DFT results

| crystal | system | theory | remark | result |
|---|---|---|---|---|
| melt-quenched amorphous InGaZnO$_{4}$ (quench rate 270 K/ps) | O atom (neighbours Ga at 1.83 Å (which has 4 O), Zn at 2.07 Å (4 O), In at 2.19 Å (5 O), In at 2.40 Å (6 O)), defect-free, quenched sample 2, rearranged to a lower-energy structure, broadened by 1 eV, energy axis aligned to the experimental ZnO peak | LAK with a full core hole on r2SCAN geometries | not checked against measurements; a learned potential made the glass | peak cross-section of the O K-edge absorption (1st of 2 peaks) 1.07 Mb; peak cross-section of the O K-edge absorption (2nd of 2 peaks) 0.85 Mb |
| a-InGaZnO (In:Ga:Zn = 3:1:2) | O atom (of a hydroxyl; neighbours Zn at 2.01 Å (which has 5 O), Zn at 2.04 Å (4 O), Zn at 2.08 Å (5 O); H at 1.007 Å; 1.01 Å from the defect) at interstitial H (charge +1; as a hydroxyl; nearest metals Zn at 2.3 Å, Zn at 2.3 Å, Zn at 2.5 Å, In at 2.6 Å and In at 2.7 Å), broadened by 1 eV, energy scale aligned to the experimental peak of ZnO | LAK with a full core hole on r2SCAN geometries | not checked against measurements; a learned potential made the glass | peak cross-section of the O K-edge absorption (the only peak) 1.45 Mb |